First-principles data

an As dangling bond (backed by one Al, one Ga and one In) with O in place of the As near the interface of Al2O3 on As-terminated In0.5Ga0.5As(001), 1.1 Å into the In0.5Ga0.5As from interface 1, the upper As-terminated (001) face of In0.5Ga0.5As against Al2O3
functional: r2SCAN
remark: one site in one model; not checked against measurements
passivation reaction energy (negative if exothermic) exchanging atoms with O2 molecules and grey As (Fermi level at mid-gap of In0.5Ga0.5As): -2.97 eV